Relaxed structures from a DFT study of interstitial H near the interface of pseudomorphic Al0.5Ga0.5N on GaN(0001)

They can include metastable forms and reference structures, such as a clean host or a free molecule. Learned potentials proposed many of the starting structures, and made any amorphous part.

A periodic cell (Al40Ga120HN160, charge -1), relaxed in r2SCAN:
321
Lattice="12.7344 0 0 0 11.0283 0 0 0 25.6158" pbc="T T T"
N 3.177 1.834 0.687
N 6.365 1.824 0.749
N 9.546 1.835 0.688
N 12.732 1.838 0.731
N 1.586 4.592 0.686
N 4.77 4.592 0.745
N 7.957 4.591 0.7
N 11.141 4.594 0.733
N 12.729 7.349 0.687
N 3.171 7.356 0.749
N 6.362 7.352 0.7
N 9.559 7.356 0.746
N 1.588 10.11 0.733
N 4.768 10.104 0.688
N 7.959 10.106 0.733
N 11.139 10.108 0.687
Ga 1.593 0.921 1.348
Ga 4.764 0.91 1.34
Ga 11.134 0.915 1.336
Ga 0.002 3.678 1.347
Ga 3.174 3.67 1.338
Ga 6.368 3.672 1.347
Ga 9.543 3.671 1.339
Ga 1.58 6.428 1.341
Ga 4.773 6.436 1.347
Ga 7.955 6.431 1.335
Ga 6.359 9.186 1.338
Ga 12.726 9.185 1.336
Ga 7.962 0.916 1.353
Ga 11.147 6.434 1.353
Ga 3.183 9.193 1.353
Ga 9.555 9.193 1.353
N 1.589 0.918 3.308
N 4.767 0.914 3.304
N 7.959 0.917 3.312
N 11.138 0.916 3.3
N 3.176 3.672 3.303
N 6.365 3.674 3.31
N 9.547 3.672 3.303
N 12.732 3.675 3.307
N 1.584 6.428 3.305
N 4.772 6.433 3.31
N 7.955 6.431 3.302
N 11.143 6.431 3.312
N 3.181 9.191 3.312
N 6.362 9.189 3.304
N 9.55 9.191 3.312
N 12.729 9.187 3.3
Ga 3.18 1.836 3.936
Ga 6.363 1.835 3.929
Ga 9.549 1.836 3.936
Ga 12.73 1.836 3.93
Ga 1.588 4.592 3.936
Ga 4.771 4.592 3.928
Ga 7.956 4.594 3.933
Ga 11.139 4.592 3.932
Ga 3.179 7.349 3.93
Ga 9.547 7.35 3.93
Ga 6.364 7.35 3.933
Ga 12.732 7.351 3.937
Ga 1.586 10.107 3.932
Ga 4.772 10.107 3.938
Ga 7.955 10.106 3.934
Ga 11.141 10.108 3.935
N 3.179 1.836 5.895
N 6.363 1.835 5.892
N 9.548 1.836 5.895
N 12.73 1.836 5.892
N 1.588 4.593 5.895
N 4.771 4.592 5.891
N 7.956 4.593 5.893
N 11.139 4.592 5.893
N 3.179 7.35 5.892
N 6.364 7.35 5.893
N 9.547 7.35 5.892
N 12.731 7.351 5.896
N 1.587 10.107 5.893
N 4.772 10.107 5.896
N 7.955 10.106 5.894
N 11.14 10.107 5.894
Ga 1.587 0.917 6.524
Ga 4.772 0.917 6.524
Ga 7.955 0.916 6.524
Ga 11.139 0.917 6.524
Ga 3.18 3.674 6.524
Ga 6.363 3.674 6.522
Ga 9.547 3.674 6.524
Ga 12.73 3.673 6.525
Ga 1.588 6.431 6.524
Ga 4.771 6.43 6.522
Ga 7.955 6.431 6.522
Ga 11.138 6.431 6.524
Ga 3.179 9.187 6.524
Ga 6.364 9.187 6.524
Ga 9.547 9.188 6.524
Ga 12.731 9.188 6.525
N 1.587 0.916 8.483
N 4.771 0.917 8.48
N 7.955 0.916 8.482
N 11.139 0.916 8.481
N 3.179 3.674 8.48
N 6.363 3.674 8.481
N 9.547 3.674 8.48
N 12.73 3.673 8.483
N 1.588 6.431 8.481
N 4.771 6.431 8.482
N 7.955 6.431 8.48
N 11.138 6.43 8.483
N 3.179 9.188 8.483
N 6.363 9.188 8.481
N 9.547 9.188 8.483
N 12.73 9.188 8.481
Ga 3.18 1.836 9.113
Ga 6.362 1.835 9.115
Ga 9.548 1.836 9.113
Ga 12.729 1.835 9.117
Ga 1.589 4.593 9.114
Ga 4.77 4.592 9.115
Ga 7.956 4.593 9.112
Ga 11.137 4.592 9.116
Ga 3.179 7.349 9.116
Ga 9.546 7.349 9.116
Ga 6.364 7.35 9.113
Ga 12.732 7.35 9.114
Ga 1.587 10.106 9.117
Ga 4.772 10.107 9.113
Ga 7.954 10.106 9.116
Ga 11.14 10.107 9.114
N 3.181 1.836 11.067
N 6.361 1.834 11.071
N 9.55 1.836 11.067
N 12.728 1.833 11.073
N 1.589 4.594 11.067
N 4.768 4.591 11.072
N 7.957 4.594 11.066
N 11.136 4.591 11.073
N 3.177 7.348 11.072
N 9.545 7.349 11.072
N 6.365 7.351 11.067
N 12.733 7.351 11.067
N 1.585 10.105 11.073
N 4.773 10.108 11.066
N 7.953 10.105 11.072
N 11.141 10.107 11.068
Ga 1.589 0.916 11.704
Ga 4.769 0.915 11.711
Ga 7.956 0.917 11.701
Ga 11.137 0.914 11.714
Ga 3.177 3.672 11.713
Ga 6.364 3.674 11.701
Ga 9.545 3.672 11.712
Ga 12.732 3.674 11.702
Ga 1.585 6.43 11.713
Ga 4.772 6.432 11.701
Ga 7.953 6.43 11.712
Ga 11.14 6.432 11.703
Ga 3.181 9.188 11.703
Ga 6.361 9.187 11.713
Ga 9.548 9.189 11.703
Ga 12.728 9.186 11.716
N 7.987 0.935 13.649
N 6.395 3.692 13.649
N 4.803 6.45 13.65
N 1.619 0.933 13.653
N 4.74 0.899 13.672
N 11.108 0.897 13.677
N 0.028 3.691 13.651
N 3.147 3.655 13.675
N 9.517 3.655 13.675
N 1.556 6.413 13.675
N 7.925 6.414 13.674
N 11.172 6.45 13.652
N 3.211 9.207 13.651
N 6.332 9.172 13.675
N 9.58 9.207 13.652
N 12.7 9.169 13.679
Al 3.18 1.833 14.261
Ga 6.365 1.836 14.273
Al 9.547 1.834 14.261
Ga 12.732 1.836 14.276
Al 1.586 4.594 14.261
Ga 4.772 4.594 14.271
Al 7.956 4.593 14.258
Ga 11.142 4.595 14.274
Al 12.731 7.349 14.267
Ga 3.18 7.351 14.275
Al 6.364 7.351 14.259
Ga 9.55 7.352 14.275
Ga 1.59 10.106 14.279
Al 4.77 10.108 14.262
Ga 7.959 10.11 14.275
Al 11.139 10.106 14.266
N 3.145 1.81 16.149
N 9.515 1.812 16.15
N 1.55 4.577 16.149
N 7.924 4.573 16.146
N 6.331 7.335 16.147
N 0.026 1.851 16.23
N 6.393 1.852 16.223
N 4.798 4.609 16.221
N 11.171 4.613 16.225
N 12.699 7.329 16.158
N 3.209 7.368 16.226
N 9.58 7.369 16.226
N 1.618 10.12 16.233
N 4.734 10.092 16.151
N 7.989 10.128 16.227
N 11.107 10.085 16.158
Al 1.593 0.916 16.802
Ga 4.766 0.915 16.811
Al 7.958 0.923 16.805
Ga 11.13 0.909 16.808
Al 0 3.676 16.8
Ga 3.164 3.664 16.793
Al 6.368 3.676 16.792
Ga 9.544 3.666 16.794
Ga 1.584 6.427 16.814
Al 4.777 6.435 16.794
Ga 7.949 6.428 16.8
Al 11.143 6.434 16.807
Al 3.187 9.188 16.808
Ga 6.355 9.192 16.797
Al 9.55 9.189 16.807
Ga 12.723 9.18 16.812
N 1.62 0.928 18.692
N 7.987 0.948 18.695
N 3.126 3.643 18.734
N 9.529 3.647 18.737
N 0.028 3.69 18.689
N 6.399 3.7 18.672
N 7.924 6.414 18.744
N 4.811 6.451 18.674
N 11.172 6.451 18.697
N 3.22 9.204 18.699
N 6.331 9.191 18.739
N 9.579 9.207 18.697
N 4.742 0.908 18.764
N 11.107 0.892 18.763
N 1.563 6.412 18.767
N 12.699 9.164 18.766
Ga 0.004 1.836 19.338
Al 3.171 1.831 19.334
Al 9.544 1.833 19.335
Al 1.58 4.587 19.334
Ga 4.761 4.587 19.307
Al 7.964 4.585 19.31
Ga 11.146 4.596 19.338
Al 12.728 7.341 19.343
Al 6.361 7.367 19.312
Ga 1.6 10.102 19.343
Al 4.77 10.114 19.34
Ga 7.961 10.122 19.341
Al 11.132 10.097 19.341
Ga 6.371 1.867 19.366
Ga 3.21 7.343 19.368
Ga 9.543 7.348 19.362
N 3.128 1.798 21.223
N 9.524 1.808 21.226
N 7.995 4.538 21.165
N 1.533 4.569 21.223
N 4.707 4.557 21.22
N 12.702 7.321 21.233
N 6.336 7.419 21.167
N 4.734 10.112 21.229
N 11.105 10.077 21.231
N 0.028 1.846 21.299
N 6.395 1.91 21.32
N 11.181 4.609 21.296
N 3.256 7.345 21.32
N 9.562 7.36 21.312
N 1.623 10.108 21.302
N 7.992 10.153 21.299
Al 1.592 0.904 21.868
Ga 4.774 0.942 21.866
Al 7.951 0.95 21.871
Ga 11.129 0.902 21.867
Ga 3.144 3.653 21.851
Ga 9.552 3.663 21.856
Al 12.733 3.675 21.868
Al 6.36 3.835 21.91
Ga 1.608 6.424 21.866
Al 4.909 6.351 21.91
Ga 7.851 6.373 21.894
Al 11.132 6.434 21.868
Al 3.204 9.172 21.87
Ga 6.356 9.209 21.856
Al 9.541 9.181 21.868
Ga 12.723 9.171 21.868
H 6.336 5.498 22.487
N 1.622 0.937 23.765
N 4.733 0.891 23.832
N 7.995 0.933 23.77
N 11.106 0.898 23.83
N 0.031 3.693 23.766
N 3.144 3.652 23.824
N 6.4 3.653 23.825
N 9.512 3.655 23.827
N 1.548 6.409 23.831
N 4.772 6.473 23.825
N 11.181 6.451 23.767
N 3.211 9.213 23.769
N 6.33 9.168 23.827
N 9.589 9.214 23.767
N 12.696 9.168 23.831
N 7.956 6.432 23.878
Ga 0.001 1.84 24.389
Al 3.179 1.835 24.397
Ga 6.367 1.822 24.403
Al 9.542 1.836 24.399
Al 1.588 4.591 24.397
Ga 4.783 4.599 24.4
Al 7.948 4.595 24.41
Ga 11.141 4.597 24.389
Al 6.362 7.344 24.41
Al 12.729 7.345 24.398
Ga 3.171 7.359 24.403
Ga 9.564 7.36 24.399
Ga 1.594 10.111 24.39
Al 4.768 10.102 24.397
Ga 7.962 10.107 24.388
Al 11.137 10.107 24.399

A periodic cell (Al40Ga120HN160, charge -1), relaxed in r2SCAN:
321
Lattice="12.7344 0 0 0 11.0283 0 0 0 25.6158" pbc="T T T"
N 3.176 1.836 0.7
N 6.368 1.837 0.746
N 9.546 1.837 0.69
N 12.732 1.84 0.736
N 1.575 4.601 0.704
N 4.773 4.599 0.746
N 7.965 4.6 0.705
N 11.14 4.597 0.737
N 6.364 7.349 0.691
N 3.18 7.351 0.736
N 9.551 7.356 0.736
N 12.727 7.354 0.69
N 1.589 10.11 0.736
N 4.771 10.095 0.705
N 7.958 10.11 0.735
N 11.137 10.11 0.689
Ga 4.767 0.911 1.335
Ga 11.134 0.917 1.338
Ga 3.171 3.676 1.335
Ga 6.372 3.681 1.348
Ga 9.545 3.673 1.344
Ga 1.58 6.433 1.344
Ga 7.953 6.433 1.344
Ga 6.361 9.183 1.343
Ga 12.725 9.189 1.339
Ga 1.593 0.922 1.353
Ga 7.961 0.922 1.353
Ga 12.733 3.68 1.356
Ga 4.777 6.436 1.353
Ga 11.144 6.437 1.351
Ga 3.183 9.189 1.355
Ga 9.553 9.195 1.351
N 1.588 0.919 3.313
N 4.769 0.917 3.304
N 7.959 0.919 3.313
N 11.137 0.918 3.303
N 3.176 3.676 3.304
N 6.366 3.678 3.311
N 9.547 3.674 3.308
N 12.73 3.676 3.315
N 1.585 6.434 3.307
N 4.773 6.436 3.313
N 7.954 6.434 3.308
N 11.14 6.434 3.311
N 3.179 9.19 3.314
N 6.363 9.188 3.307
N 9.549 9.191 3.311
N 12.728 9.189 3.303
Ga 3.181 1.839 3.935
Ga 6.362 1.838 3.931
Ga 9.548 1.838 3.939
Ga 12.729 1.837 3.935
Ga 1.589 4.596 3.937
Ga 4.77 4.594 3.931
Ga 7.956 4.595 3.937
Ga 11.138 4.595 3.937
Ga 3.179 7.351 3.936
Ga 6.364 7.352 3.94
Ga 9.547 7.352 3.935
Ga 12.73 7.353 3.939
Ga 1.586 10.109 3.935
Ga 4.772 10.109 3.936
Ga 7.955 10.108 3.935
Ga 11.139 10.11 3.937
N 3.179 1.838 5.896
N 6.363 1.837 5.894
N 9.547 1.838 5.898
N 12.729 1.837 5.896
N 1.587 4.595 5.897
N 4.771 4.595 5.894
N 7.955 4.595 5.897
N 11.138 4.595 5.897
N 3.179 7.351 5.897
N 6.363 7.352 5.899
N 9.547 7.352 5.896
N 12.73 7.353 5.898
N 1.587 10.108 5.896
N 4.771 10.108 5.896
N 7.955 10.108 5.896
N 11.139 10.109 5.897
Ga 1.587 0.919 6.526
Ga 4.771 0.919 6.524
Ga 7.954 0.919 6.526
Ga 11.139 0.919 6.528
Ga 3.18 3.676 6.525
Ga 6.362 3.675 6.525
Ga 9.547 3.676 6.527
Ga 12.73 3.676 6.527
Ga 1.587 6.433 6.527
Ga 4.77 6.432 6.526
Ga 7.955 6.433 6.527
Ga 11.138 6.433 6.528
Ga 3.179 9.19 6.526
Ga 6.363 9.19 6.527
Ga 9.546 9.19 6.527
Ga 12.73 9.19 6.527
N 1.587 0.918 8.485
N 4.771 0.919 8.482
N 7.954 0.918 8.485
N 11.138 0.918 8.484
N 3.179 3.676 8.482
N 6.362 3.676 8.485
N 9.546 3.676 8.484
N 12.729 3.675 8.486
N 1.587 6.433 8.484
N 4.77 6.432 8.486
N 7.955 6.433 8.483
N 11.137 6.433 8.486
N 3.178 9.19 8.485
N 6.363 9.19 8.483
N 9.546 9.189 8.486
N 12.729 9.19 8.484
Ga 3.18 1.838 9.115
Ga 6.361 1.837 9.118
Ga 9.547 1.838 9.117
Ga 12.729 1.837 9.119
Ga 1.588 4.595 9.116
Ga 4.769 4.594 9.118
Ga 7.955 4.595 9.116
Ga 11.137 4.594 9.119
Ga 3.178 7.351 9.118
Ga 6.364 7.352 9.116
Ga 9.545 7.351 9.12
Ga 12.73 7.352 9.118
Ga 1.586 10.108 9.119
Ga 4.772 10.11 9.115
Ga 7.954 10.108 9.119
Ga 11.139 10.109 9.117
N 3.181 1.839 11.069
N 6.361 1.836 11.075
N 9.549 1.839 11.07
N 12.727 1.836 11.076
N 1.589 4.596 11.07
N 4.768 4.594 11.075
N 7.957 4.596 11.07
N 11.135 4.594 11.076
N 9.544 7.35 11.077
N 3.176 7.35 11.075
N 6.365 7.353 11.069
N 12.731 7.352 11.071
N 1.584 10.107 11.076
N 4.773 10.11 11.068
N 7.953 10.107 11.076
N 11.14 10.109 11.071
Ga 1.588 0.919 11.705
Ga 4.769 0.917 11.714
Ga 7.956 0.919 11.705
Ga 11.136 0.917 11.716
Ga 3.176 3.675 11.715
Ga 6.364 3.677 11.704
Ga 9.544 3.675 11.716
Ga 12.73 3.677 11.706
Ga 1.585 6.431 11.716
Ga 4.772 6.434 11.705
Ga 7.953 6.431 11.716
Ga 11.139 6.433 11.709
Ga 3.18 9.191 11.704
Ga 6.361 9.189 11.714
Ga 9.548 9.19 11.707
Ga 12.727 9.188 11.718
N 1.618 0.937 13.654
N 4.74 0.9 13.675
N 7.988 0.936 13.654
N 11.107 0.899 13.678
N 0.026 3.695 13.655
N 3.147 3.659 13.677
N 6.395 3.695 13.653
N 9.516 3.658 13.678
N 1.555 6.415 13.679
N 7.924 6.415 13.678
N 4.803 6.454 13.655
N 11.17 6.45 13.659
N 3.211 9.209 13.652
N 6.332 9.172 13.675
N 9.579 9.206 13.657
N 12.698 9.17 13.68
Al 3.179 1.838 14.261
Ga 6.365 1.839 14.274
Al 9.549 1.839 14.264
Ga 12.73 1.84 14.277
Al 1.586 4.596 14.265
Ga 4.772 4.597 14.275
Al 7.956 4.596 14.265
Ga 11.139 4.595 14.284
Ga 3.179 7.355 14.277
Al 6.365 7.354 14.264
Ga 9.547 7.351 14.283
Al 12.73 7.351 14.27
Ga 1.589 10.108 14.277
Al 4.771 10.108 14.263
Ga 7.957 10.108 14.277
Al 11.139 10.108 14.268
N 3.144 1.818 16.149
N 9.519 1.822 16.152
N 0.023 1.858 16.228
N 6.396 1.854 16.224
N 1.552 4.577 16.154
N 4.801 4.617 16.225
N 7.924 4.577 16.154
N 11.167 4.611 16.238
N 6.335 7.337 16.153
N 12.697 7.33 16.161
N 3.205 7.374 16.229
N 9.576 7.366 16.237
N 1.616 10.123 16.228
N 4.739 10.088 16.151
N 7.987 10.122 16.227
N 11.106 10.088 16.159
Al 1.588 0.92 16.792
Ga 4.763 0.914 16.802
Al 7.966 0.918 16.792
Ga 11.131 0.914 16.811
Al 0.002 3.679 16.811
Ga 3.17 3.672 16.803
Al 6.368 3.68 16.797
Ga 9.534 3.672 16.818
Ga 1.582 6.426 16.816
Al 4.776 6.445 16.794
Ga 7.944 6.425 16.818
Al 11.143 6.433 16.811
Al 3.186 9.197 16.807
Ga 6.354 9.189 16.813
Al 9.551 9.19 16.807
Ga 12.723 9.183 16.813
N 1.609 0.932 18.671
N 4.739 0.905 18.745
N 8.011 0.929 18.669
N 0.034 3.696 18.701
N 3.148 3.658 18.747
N 6.394 3.696 18.676
N 11.174 6.448 18.7
N 4.807 6.48 18.671
N 3.216 9.221 18.697
N 9.584 9.202 18.696
N 11.109 0.896 18.764
N 9.508 3.657 18.773
N 1.56 6.412 18.771
N 7.917 6.41 18.773
N 6.331 9.183 18.767
N 12.699 9.165 18.767
Ga 0.006 1.84 19.342
Al 3.163 1.83 19.318
Ga 6.387 1.834 19.315
Al 9.544 1.831 19.339
Ga 4.778 4.622 19.316
Ga 9.551 7.348 19.348
Al 12.728 7.342 19.345
Ga 3.191 7.367 19.344
Al 6.356 7.36 19.342
Ga 1.595 10.117 19.342
Ga 7.967 10.116 19.341
Al 11.135 10.101 19.341
Al 1.597 4.585 19.361
Al 7.928 4.581 19.365
Ga 11.145 4.593 19.351
Al 4.767 10.127 19.359
N 3.077 1.781 21.171
N 6.48 1.804 21.227
N 9.531 1.812 21.229
N 1.575 4.561 21.246
N 4.797 4.718 21.228
N 12.695 7.32 21.235
N 6.334 7.361 21.232
N 4.736 10.126 21.245
N 11.104 10.079 21.232
N 0.017 1.853 21.301
N 7.872 4.548 21.253
N 11.165 4.604 21.308
N 3.203 7.399 21.302
N 9.575 7.354 21.306
N 1.605 10.121 21.301
N 8.005 10.114 21.299
Al 1.581 0.918 21.862
Al 7.983 0.909 21.858
Ga 11.133 0.911 21.871
Ga 4.77 1.038 21.901
Ga 3.278 3.619 21.901
Al 6.229 3.601 21.915
Al 0.016 3.678 21.872
Ga 9.508 3.669 21.869
Ga 1.593 6.411 21.868
Ga 7.925 6.404 21.869
Al 11.142 6.425 21.873
Al 4.775 6.47 21.858
Al 3.191 9.22 21.873
Ga 6.347 9.213 21.869
Al 9.553 9.178 21.872
Ga 12.723 9.173 21.87
H 4.791 2.77 22.491
N 1.625 0.941 23.766
N 7.992 0.94 23.764
N 11.106 0.898 23.834
N 0.026 3.697 23.772
N 6.434 3.718 23.827
N 9.519 3.656 23.835
N 1.548 6.419 23.834
N 7.927 6.418 23.836
N 4.808 6.455 23.765
N 11.175 6.454 23.771
N 3.213 9.207 23.774
N 6.334 9.165 23.836
N 9.586 9.212 23.769
N 12.695 9.172 23.833
N 4.738 0.86 23.885
N 3.111 3.677 23.884
Ga 0.005 1.842 24.393
Al 3.186 1.842 24.409
Ga 6.36 1.846 24.399
Al 9.542 1.837 24.401
Al 1.572 4.603 24.414
Ga 4.776 4.589 24.398
Al 7.969 4.602 24.416
Ga 11.143 4.595 24.392
Al 6.363 7.346 24.4
Ga 3.184 7.35 24.391
Ga 9.552 7.357 24.393
Al 12.728 7.354 24.402
Ga 1.597 10.115 24.393
Al 4.771 10.091 24.415
Ga 7.958 10.115 24.391
Al 11.137 10.109 24.402

A periodic cell (Al40Ga120HN160, charge +1), relaxed in HSE06:
321
Lattice="12.7344 0 0 0 11.0283 0 0 0 25.6158" pbc="T T T"
N 0.002 1.84 0.731
N 3.18 1.824 0.727
N 6.365 1.84 0.73
N 9.547 1.837 0.681
N 1.576 4.601 0.728
N 7.952 4.593 0.68
N 11.141 4.595 0.727
N 6.361 7.35 0.68
N 3.183 7.352 0.731
N 9.55 7.353 0.725
N 12.73 7.352 0.683
N 1.591 10.11 0.728
N 4.772 10.107 0.683
N 7.959 10.111 0.725
N 11.139 10.109 0.681
N 4.779 4.599 0.755
Ga 11.134 0.916 1.341
Ga 9.542 3.673 1.341
Ga 7.952 6.43 1.34
Ga 6.362 9.186 1.341
Ga 12.725 9.188 1.342
Ga 1.586 0.914 1.376
Ga 4.777 0.908 1.362
Ga 7.964 0.921 1.354
Ga 3.175 3.672 1.365
Ga 6.376 3.676 1.369
Ga 12.725 3.675 1.375
Ga 1.582 6.442 1.363
Ga 4.78 6.443 1.37
Ga 11.144 6.436 1.355
Ga 3.187 9.194 1.357
Ga 9.554 9.193 1.352
N 1.588 0.918 3.321
N 4.775 0.916 3.312
N 7.959 0.92 3.306
N 11.138 0.918 3.299
N 3.179 3.675 3.314
N 6.368 3.676 3.316
N 9.546 3.676 3.298
N 12.731 3.675 3.32
N 1.588 6.436 3.313
N 4.775 6.436 3.316
N 7.954 6.432 3.297
N 11.142 6.434 3.307
N 3.184 9.192 3.309
N 6.364 9.189 3.298
N 9.55 9.191 3.305
N 12.73 9.189 3.299
Ga 3.183 1.836 3.95
Ga 6.368 1.836 3.946
Ga 9.55 1.839 3.941
Ga 12.728 1.836 3.948
Ga 1.588 4.597 3.95
Ga 4.774 4.596 3.946
Ga 7.96 4.597 3.944
Ga 11.136 4.596 3.943
Ga 3.181 7.355 3.948
Ga 6.369 7.354 3.944
Ga 9.547 7.352 3.936
Ga 12.73 7.355 3.946
Ga 1.588 10.106 3.945
Ga 4.776 10.107 3.947
Ga 7.957 10.109 3.937
Ga 11.141 10.11 3.94
N 3.182 1.838 5.903
N 6.366 1.838 5.9
N 9.55 1.839 5.896
N 12.732 1.838 5.902
N 1.59 4.596 5.903
N 4.774 4.595 5.901
N 7.958 4.596 5.899
N 11.14 4.596 5.898
N 3.182 7.353 5.902
N 6.367 7.353 5.899
N 9.549 7.352 5.893
N 12.732 7.353 5.9
N 1.59 10.108 5.9
N 4.774 10.108 5.901
N 7.957 10.11 5.894
N 11.141 10.11 5.896
Ga 1.589 0.918 6.534
Ga 4.775 0.919 6.534
Ga 7.958 0.918 6.531
Ga 11.14 0.919 6.532
Ga 3.182 3.677 6.534
Ga 6.366 3.676 6.533
Ga 9.549 3.676 6.531
Ga 12.731 3.676 6.533
Ga 1.59 6.434 6.534
Ga 4.774 6.434 6.533
Ga 7.958 6.434 6.531
Ga 11.139 6.434 6.531
Ga 3.182 9.19 6.535
Ga 6.367 9.191 6.531
Ga 9.549 9.19 6.527
Ga 12.732 9.191 6.532
N 1.59 0.92 8.492
N 4.774 0.92 8.49
N 7.957 0.919 8.489
N 11.142 0.92 8.488
N 3.182 3.677 8.491
N 6.365 3.676 8.492
N 9.55 3.677 8.488
N 12.733 3.676 8.492
N 1.591 6.433 8.49
N 4.774 6.433 8.492
N 7.958 6.434 8.487
N 11.141 6.434 8.49
N -0.001 9.191 8.488
N 3.182 9.19 8.493
N 6.366 9.191 8.488
N 9.549 9.191 8.486
Ga 3.183 1.839 9.12
Ga 6.365 1.838 9.122
Ga 9.55 1.839 9.117
Ga 12.732 1.838 9.122
Ga 1.592 4.596 9.12
Ga 4.773 4.595 9.123
Ga 7.959 4.596 9.118
Ga 11.14 4.595 9.12
Ga 0 7.353 9.118
Ga 3.181 7.351 9.123
Ga 6.367 7.353 9.118
Ga 9.548 7.353 9.118
Ga 1.589 10.11 9.121
Ga 4.776 10.111 9.118
Ga 7.957 10.109 9.118
Ga 11.142 10.11 9.116
N 3.185 1.841 11.08
N 6.364 1.838 11.084
N 9.552 1.84 11.073
N 12.732 1.838 11.085
N 1.594 4.596 11.08
N 4.771 4.594 11.086
N 7.96 4.597 11.076
N 11.14 4.594 11.082
N 0.002 7.354 11.076
N 3.18 7.35 11.085
N 6.368 7.354 11.076
N 9.548 7.352 11.078
N 1.588 10.11 11.082
N 4.777 10.112 11.076
N 7.957 10.108 11.079
N 11.143 10.111 11.073
Ga 1.593 0.921 11.705
Ga 4.772 0.919 11.715
Ga 7.962 0.92 11.7
Ga 11.138 0.918 11.711
Ga 0.001 3.679 11.705
Ga 3.18 3.676 11.718
Ga 6.368 3.679 11.704
Ga 9.548 3.675 11.711
Ga 1.588 6.432 11.715
Ga 4.777 6.434 11.704
Ga 7.957 6.433 11.711
Ga 11.142 6.436 11.7
Ga 3.185 9.193 11.699
Ga 6.365 9.19 11.711
Ga 9.552 9.192 11.701
Ga 12.73 9.19 11.711
N 1.625 0.939 13.666
N 4.743 0.903 13.689
N 7.992 0.937 13.656
N 11.111 0.902 13.68
N 0.032 3.697 13.666
N 3.154 3.66 13.695
N 6.397 3.697 13.665
N 9.521 3.659 13.68
N 1.56 6.415 13.689
N 7.931 6.418 13.679
N 4.807 6.45 13.665
N 11.171 6.453 13.656
N 3.214 9.21 13.655
N 6.338 9.175 13.68
N 9.581 9.209 13.658
N 12.703 9.175 13.68
Al 3.183 1.839 14.265
Ga 6.374 1.838 14.263
Al 9.55 1.839 14.256
Ga 12.732 1.839 14.265
Al 1.591 4.596 14.265
Ga 4.778 4.598 14.274
Al 7.962 4.598 14.253
Ga 11.141 4.6 14.266
Ga 3.186 7.358 14.263
Al 6.372 7.355 14.253
Ga 9.553 7.356 14.27
Al 12.729 7.355 14.254
Ga 1.593 10.108 14.266
Al 4.776 10.106 14.253
Ga 7.963 10.112 14.27
Al 11.14 10.11 14.257
N 3.153 1.825 16.18
N 9.52 1.822 16.156
N 0.024 1.853 16.225
N 6.403 1.853 16.224
N 1.565 4.576 16.18
N 7.934 4.581 16.15
N 11.169 4.617 16.226
N 6.343 7.338 16.15
N 12.697 7.338 16.152
N 3.213 7.376 16.224
N 9.58 7.371 16.233
N 1.62 10.123 16.227
N 4.745 10.086 16.151
N 7.99 10.128 16.231
N 11.109 10.092 16.157
N 4.804 4.612 16.256
Al 1.582 0.914 16.774
Ga 4.784 0.904 16.776
Al 7.971 0.921 16.79
Ga 11.13 0.913 16.795
Ga 3.177 3.673 16.795
Al 6.392 3.673 16.77
Ga 9.544 3.672 16.792
Al 12.724 3.674 16.774
Ga 1.58 6.449 16.776
Ga 7.954 6.431 16.794
Al 11.145 6.438 16.791
Al 4.785 6.457 16.77
Al 3.189 9.198 16.788
Ga 6.365 9.187 16.793
Al 9.557 9.194 16.793
Ga 12.721 9.188 16.793
N 1.605 0.922 18.668
N 4.764 0.884 18.736
N 7.997 0.94 18.688
N 0.01 3.689 18.668
N 6.434 3.686 18.666
N 1.553 6.443 18.736
N 4.817 6.488 18.666
N 11.176 6.454 18.69
N 3.218 9.215 18.688
N 9.586 9.211 18.69
N 11.11 0.902 18.759
N 9.523 3.657 18.756
N 7.929 6.415 18.758
N 6.344 9.176 18.756
N 12.697 9.175 18.757
N 3.155 3.661 18.854
Al 3.179 1.743 19.249
Al 1.507 4.64 19.25
Ga 4.883 4.658 19.233
Ga 0 1.84 19.323
Ga 6.385 1.836 19.322
Al 9.547 1.836 19.327
Al 7.973 4.595 19.325
Ga 11.138 4.604 19.328
Ga 3.19 7.367 19.321
Al 6.377 7.365 19.325
Ga 9.56 7.361 19.328
Al 12.718 7.362 19.326
Ga 1.591 10.102 19.327
Al 4.779 10.095 19.325
Ga 7.973 10.117 19.328
Al 11.134 10.109 19.328
Ga 3.195 3.683 21.113
N 3.151 1.785 21.164
N 9.517 1.82 21.221
N 1.53 4.595 21.165
N 4.836 4.631 21.229
N 7.925 4.575 21.219
N 6.332 7.334 21.219
N 12.703 7.332 21.221
N 4.74 10.092 21.22
N 11.109 10.092 21.222
N 0.036 1.86 21.287
N 6.394 1.858 21.285
N 11.177 4.613 21.291
N 3.213 7.367 21.285
N 9.582 7.371 21.291
N 1.623 10.13 21.29
N 7.99 10.13 21.291
Al 1.592 0.923 21.864
Ga 4.774 0.912 21.865
Al 7.967 0.923 21.863
Ga 11.132 0.914 21.862
Al 0.003 3.676 21.864
Al 6.38 3.675 21.859
Ga 9.543 3.67 21.863
Ga 1.583 6.437 21.866
Al 4.781 6.446 21.859
Ga 7.952 6.43 21.861
Al 11.147 6.438 21.864
Al 3.189 9.196 21.863
Ga 6.361 9.187 21.862
Al 9.556 9.195 21.864
Ga 12.722 9.187 21.863
H 3.078 3.623 23.042
N 1.634 0.943 23.759
N 4.734 0.9 23.822
N 7.99 0.943 23.757
N 11.112 0.904 23.82
N 0.041 3.702 23.759
N 6.394 3.699 23.754
N 9.515 3.657 23.819
N 1.555 6.409 23.822
N 4.808 6.447 23.754
N 7.923 6.413 23.819
N 11.177 6.454 23.758
N 3.218 9.207 23.758
N 6.332 9.171 23.819
N 9.585 9.213 23.758
N 12.7 9.172 23.819
N 3.139 3.652 24.047
Ga 0.005 1.842 24.399
Ga 6.372 1.841 24.399
Al 9.546 1.836 24.401
Ga 4.823 4.624 24.439
Al 7.958 4.595 24.4
Ga 11.14 4.601 24.394
Ga 3.187 7.355 24.4
Al 6.366 7.353 24.4
Ga 9.555 7.358 24.392
Al 12.724 7.356 24.403
Ga 1.594 10.106 24.395
Al 4.773 10.1 24.403
Ga 7.965 10.114 24.392
Al 11.137 10.11 24.401
Al 3.178 1.775 24.471
Al 1.533 4.624 24.473
